Calculated properties

DLPNO-CCSD(T)/CBS//B3LYP-D4 plus ωB97M-V/SMD solvation with no outer waters and a literature proton hydration energy predicts that the aqueous equilibrium [Sn(C6H5N3)(H2O)3]²⁺ ⇌ [Sn(C6H5N3)(OH)(H2O)2]⁺ + H⁺ (ligand, in any protonation state: benzotriazole) (remark: the same calculation in ωB97M-V/SMD missed its lab check; the method's mean absolute error on like measurements is 4.4 log units) has a pKa at 25 °C of 0.9.